Simulation summary

Crystal	Symmetry	Case	Method	Remark	Result
silanol-terminated SiO$_2$ (α-cristobalite, (101) face) with 4.9 single ≡Si–OH sites per nm²	-	C atom (in C16H41N4Nb; bonded to 2 H, N and C; C-N 1.46 Å, C-C 1.53 Å; one of 5 alike) of reacted Nb(NtBu)(NEt2)3 (turned into C16H41N4Nb (with H2 from the slab, on O)), at a coverage of 0.61/nm²	PBEsol ΔSCF on r2SCAN+rVV10 geometries	not checked against measurements; other products may be lower	core-level C 1s binding-energy shift (relative to C bonded to 2 H, N and C in gaseous Nb(NtBu)(NEt2)3, a mean over 6 such atoms) 0.70 eV
Ir in place of one Si atom 2.6 Å below the Si/Ti-terminated Ti5Si3(0001) surface	-	-	rev-vdW-DF2	not fully relaxed	perpendicular height of iridium measured from the outermost atoms of the clean surface -2.51 angstrom; shift of Ir from its lattice site 0.10 angstrom; shortest Ir–Ti distance 2.51 angstrom; shortest Ir–Si distance 2.73 angstrom; Bader effective charge of Ir -2.09 e; maximum host-atom displacement Δr$_{max}$ 0.24 angstrom
Ru(0001) with hcp-site O at one-quarter-monolayer coverage in a (2×2) arrangement	-	band of the skeletal bend at N bonded to two C and Ti (mixed with the skeletal bend at Ti bonded to three N, two O and three Ru; 2 modes per cell) at the reacting site after the step Ti(NMe2)4 → Ti(NMe2)3* + NMe2*, 1.0 nm² supercell	r2SCAN+rVV10	such values missed their lab check in r2SCAN+rVV10; the product may have lower forms	harmonic frequency ω of the band's lowest-frequency mode 349 cm^-1; upper end of the band's harmonic frequency range 370 cm^-1
a-Ga-Zn-O (cation ratio Ga:Zn = 5:1)	-	O atom (bonded to 3 Ga; 3.44 Å from the defect) at interstitial H (charge -1; as a hydroxyl; nearest metals Ga at 2.4 Å, Zn at 2.5 Å, Zn at 2.5 Å, Ga at 2.6 Å and Ga at 2.7 Å)	LAK on r2SCAN geometries	such values missed their lab check; a learned potential made the glass; metals trap two of the electrons; includes a lasting rearrangement of the glass	¹⁷O quadrupolar coupling constant C_Q 4.78 MHz
CO adsorbed on bare 4H-SiC(11$\bar{2}$0)	-	0.93 intact molecules per nm²	r2SCAN+rVV10	-	shortest bond from adsorbate C to surface Si 1.80 angstrom; shortest bond from adsorbate O to surface Si 1.72 angstrom; min d(C–C) (adsorbate–substrate) 1.38 angstrom; largest C-O bond length change upon adsorption 0.225 angstrom
the aqueous cleavage of the Si-P bond of SiH2(OH)-PH2 (a cluster model of phosphorus-doped silicon) by water (helped by H3PO4)	-	3 further explicit waters, etchant at 1 mol/L, associative path	LC-ωPBE-D3(BJ)/SMD//B3LYP-D4	this method missed its lab check	Gibbs energy of activation at 25 °C taken as the largest increase from the reactants or any preceding minimum 65.6 kJ mol⁻¹; log10 of the per-bond transition state theory rate in s⁻¹ at 25 °C in 1 M etchant 1.3
a-In-Zn-O (cation ratio In:Zn = 1:5)	-	Zn atom (bonded to 4 O; 4.00 Å from the defect) at an O vacancy holding two H (charge +2; as one H on metal and a hydroxyl; the missing O was bonded to 2 In and 2 Zn; nearest metals Zn at 1.9 Å, Zn at 1.9 Å, In at 2.6 Å, In at 2.9 Å and Zn at 3.3 Å)	DFT (r2SCAN)	such values missed their lab check; a learned potential made the glass	⁶⁷Zn NMR quadrupolar coupling parameter C_Q -21.0 MHz; asymmetry parameter η of the electric field gradient tensor 0.40
BH$_3$* → BH$_2$* + H* on Rh(111) precovered with 1.3 hfac nm⁻²	-	1.57 nm² cell, hfac: hexafluoroacetylacetonate	optB88-vdW//rev-vdW-DF2	not checked against measurements	ΔE of reaction with adsorbates at infinite separation -0.06 eV
aluminum nitride	No. 186	ordered alloy with Te substituting for 1 of 8 N atoms, wurtzite phase, neutral Al$_8$N$_7$Te cell with P3m1 symmetry, under uniaxial tensile stress in the [0001] direction	DFT (r2SCAN)	the structure may change to another form before the highest stress	d(Al–N) of the most stretched bond at tensile strain ε = 19.6% 4.303 angstrom; d(Al–N) of the most stretched bond at tensile strain ε = 20% 4.325 angstrom; d(Al–N) of the most stretched bond at tensile strain ε = 20.6% 4.353 angstrom; d(Al–N) of the most stretched bond at tensile strain ε = 21.2% 4.385 angstrom; d(Al–N) of the most stretched bond at tensile strain ε = 22.5% 4.453 angstrom
the gas-phase protolysis PtH(MeCp)(CH3)2 + H2 → PtH2(MeCp)(CH3) + CH4	-	-	PBE0-D3(BJ)//ωB97X-D3(BJ)	the same calculation in ωB97M-V missed its lab check on activation energies; part of the path wasn't followed, so the barrier may be higher	ΔH‡ (298 K, singlet path, vs. separated reactants) 164.7 kJ mol⁻¹
wurtzite beryllium oxide	No. 186	$\mathrm{Vac_{O}}$ center, total spin moment of 1 μB in the -3 charge state and 0 μB in the -4 charge state, with a metastable structure in the -3 charge state	DFT (r2SCAN)	one charge is never the lowest (negative U); the same atoms are lower as another defect; an unsure charge correction; one vibration describes it poorly; such values missed their lab check	Huang–Rhys factor on the q = -3 potential energy surface, starting from the q = -4 structure 23; effective vibrational energy ħΩ of the charge -3 state along the -3/-4 configuration coordinate 75 meV; Huang–Rhys factor on the q = -4 potential energy surface, starting from the q = -3 structure 19; effective vibrational energy ħΩ of the charge -4 state along the -3/-4 configuration coordinate 61 meV
H at an interstitial site in amorphous In-Ga-Mg oxide (In:Ga:Mg = 1:1:1 at. ratio)	-	site-averaged	HSE06 (relaxed in HSE06) + transition-state theory with r2SCAN prefactors	a learned potential made the glass; not checked against measurements	log10 of the proton hop rate (s⁻¹) to another O, lowest-barrier hop, charge state +1, 100 °C 4.3; log10 of the proton hop rate (s⁻¹) to another O, lowest-barrier hop, charge state +1, 250 °C 6.8; log10 of the proton hop rate (s⁻¹) to another O, lowest-barrier hop, charge state +1, 400 °C 8.2